[DFT-PBEsol] Ba2TiSnO6 (P4/mmm), -1.5% biaxial strain in the (110) plane: out-of-plane strain ε_⊥ for the (110) orientation = 1.055 %
[DFT-PBEsol] SnPbGe₂ (P4̄m2, No. 115), -0.5% (110) biaxial strain: out-of-plane strain ε_⊥ for the (110) orientation = 0.498 %
[DFT-PBE] Hf2Zr2NbN5 (I4/mmm), +1% biaxial strain in the (110) plane: out-of-plane strain ε_⊥ for the (110) orientation = -0.354 %
[DFT-PBEsol] Mg₂CdZnO₄ (P4/mmm, No. 123), +1% (110) biaxial strain: out-of-plane strain ε_⊥ for the (110) orientation = -0.732 %
[DFT-PBEsol] TiVO4 (I-4m2), +0.75% biaxial strain in the (110) plane: out-of-plane strain ε_⊥ for the (110) orientation = -0.784 %
[DFT-PBEsol] Ba₂SrCaTi₄O₁₂ (I4/mmm, No. 139), -2% (110) biaxial strain: out-of-plane strain ε_⊥ for the (110) orientation = 1.276 %
[DFT-PBE] Co₃Ni₂Si₁₀ (I4/mmm, No. 139), -1.6% (110) biaxial strain: out-of-plane strain ε_⊥ for the (110) orientation = 2.007 %
[DFT-PBEsol] BaFe₂PAs (I4mm, No. 107), -1.5% (110) biaxial strain: out-of-plane strain ε_⊥ for the (110) orientation = 0.829 %